Cu4ZnCdPb2Te8 (space group #38) was studied in PBEsol, where its density equals 6.548 g/cm³, its mean distance to the nearest neighbour equals 2.620 Å, its lattice constant a equals 8.747 Å, its lattice constant b equals 8.750 Å, its lattice constant c equals 12.37 Å and its mean distance from Cd to its 4 nearest neighbours equals 2.799 Å.